DFT results

compound, case, functional, remark, result
Ir(001)–Mo2C(111) interface, -, r²SCAN+rVV10, this method failed its lab check, ideal work of separation 4.78 J m⁻²; work of adhesion (lesser of the work of separation and twice the metal surface energy) 4.78 J m⁻²; contact angle (CA) 70 degrees
cubic AuZn(100)/trigonal Zr5Te6(11-20) stack, -, r²SCAN+rVV10, -, ideal work of separation 1.96 J m⁻²; minimum interfacial distance 2.70 Å; ΔΦ (AuZn relative to Zr5Te6) 1.26 eV
I-42d CuAlSe2(101) on I-42d AgAlS2(101), -, r²SCAN+rVV10, -, work of separation W_sep 1.33 J m⁻²; minimum distance across the interface 2.28 Å; dipole-induced energy shift at the interface -0.13 eV
cubic GaAs(110)/tetragonal CdSiAs2(110) stack, -, r²SCAN+rVV10, -, work of separation W_sep 1.55 J m⁻²; minimum distance across the interface 2.40 Å; dipole-induced energy shift at the interface 0.08 eV
α-V3S(110)/rhombohedral CuInO2(01-12), -, r²SCAN+rVV10 with HSE06 band edges, this method failed a lab check: a barrier's change between two metals on one substrate, n-type Schottky barrier height 0.23 eV; p-type Schottky barrier height 1.46 eV
3C-SiC(110) covered by TiB, -, r2SCAN meta-GGA, -, interfacial energy γ 0.97 J m⁻²
tetragonal AgInSe2(110)/tetragonal ZnSnAs2(110) stack, -, r²SCAN+rVV10, -, work of separation W_sep 1.22 J m⁻²; minimum distance across the interface 2.51 Å; dipole-induced energy shift at the interface 0.22 eV
"crystalline Ru3Zr gate on ZrO2, interfacial oxygen 2 nm⁻²", -, r²SCAN with HSE06 band edges, a learned potential made the glass; doubtful, p-type Schottky barrier height 3.588 eV
CoAl(110)–KCl(110) interface, -, r²SCAN+rVV10 with HSE06 band edges, -, n-type Schottky barrier height 2.82 eV
orthorhombic BiVO4(010)/trigonal La2O3(01-11) stack, -, r²SCAN+rVV10, -, ideal work of separation 0.84 J m⁻²; minimum interfacial distance 2.17 Å; dipole-induced potential shift at the interface 1.69 eV
Pd(111)–Ti2N(111) interface, -, r²SCAN+rVV10, -, interfacial spacing d 2.05 Å
BP(001) covered by NiSi, -, r2SCAN meta-GGA, -, interfacial energy γ 1.29 J m⁻²
crystalline HfAlC2 on amorphous HfO2 with 2 O/nm² between them, -, r2SCAN meta-GGA, a learned potential made the glass, separated-electrode WF 4.668 eV; work of adhesion Wad for rigid separation 3.845 J m⁻²
F-43m InP(110) on P-4m2 AlInP2(100) [zincblende (110)], -, r²SCAN+rVV10 with HSE06 band edges, -, valence band offset ΔEv (positive if lower in AlInP2) 0.26 eV; conduction band offset ΔEc (positive if lower in AlInP2) -0.54 eV
4H-SiC(0001) covered by AuPb2, -, r²SCAN with HSE06 band edges, this method failed its lab check, n-type Schottky barrier height 1.49 eV; p-type Schottky barrier height 1.65 eV
substitutional Be on Ge or Si sites at the Ge/Si(001) interface, 1.69×10¹⁴/cm², r2SCAN meta-GGA, -, interfacial segregation energy (Si bulk reference) -1.07 eV; interfacial segregation energy (Ge bulk reference) 0.24 eV; partitioning energy (bulk Ge minus bulk Si) -1.31 eV
cubic ZrO2(111)/hexagonal MoS2(0001) stack, -, r²SCAN+rVV10, -, ideal work of separation 0.36 J m⁻²; minimum interfacial distance 3.02 Å; dipole-induced potential shift at the interface -0.02 eV
Ge0.59375Si0.40625/Ge0.28125Si0.71875 on a (110) Si0.5Ge0.5 substrate, -, HSE06 with spin–orbit coupling, -, conduction band offset ΔEc (positive if lower in Ge0.59375Si0.40625) -0.171 eV; valence band offset ΔEv (positive if lower in Ge0.28125Si0.71875) 0.238 eV; calculated energy gap of Ge0.59375Si0.40625 0.925 eV; calculated energy gap of Ge0.28125Si0.71875 0.993 eV
cubic ZrO2(111)/hexagonal MoTe2(0001) stack, -, r²SCAN+rVV10, -, ideal work of separation 0.47 J m⁻²; minimum interfacial distance 3.44 Å; dipole-induced potential shift at the interface 0.44 eV
TiO2(101) [P42/mnm]/face-centered cubic Rh(111) stack, -, r²SCAN+rVV10, it rests on a soft mode; an idealized interface; this method failed its lab check, static (relaxed-ion) inverse interfacial capacitance -1.0 m²/F; EOT increase with ions allowed to relax -0.4 Å
"Si(110) covered by WSi2, with interfacial Bi", -, r²SCAN with HSE06 band edges, this method failed its lab check, n-type Schottky barrier height 0.32 eV; p-type Schottky barrier height 0.80 eV
substitutional As on the N site at the In0.25Ga0.75N/GaN(0001) interface, 2.85×10¹⁴/cm², HSE06 hybrid DFT, -, segregation energy from bulk GaN -0.46 eV; segregation energy from bulk In0.25Ga0.75N -0.14 eV; partitioning energy (bulk In0.25Ga0.75N minus bulk GaN) -0.33 eV; shift in band alignment of In0.25Ga0.75N with respect to GaN -0.14 eV
TiAl(101)–Sr2TiO4(001) interface, -, r²SCAN+rVV10, this method failed a lab check: a work of adhesion's change between two substrates, ideal work of separation 1.49 J m⁻²; work of adhesion (lesser of the work of separation and twice the metal surface energy) 1.49 J m⁻²; contact angle (CA) 106 degrees
Pnma SrCaSi(100) on P-3m1 TiS2(0001), -, r²SCAN+rVV10, -, ideal work of separation 1.33 J m⁻²; minimum interfacial distance 2.72 Å; dipole-induced potential shift at the interface -3.72 eV